{"formula": "orthorhombic GeS", "sg": "Pnma", "xc": "LDA (VWN)", "remark": "doubtful: it includes the strain energy of another functional's geometry", "energy relative to the rocksalt structure [meV/atom]": -5.77}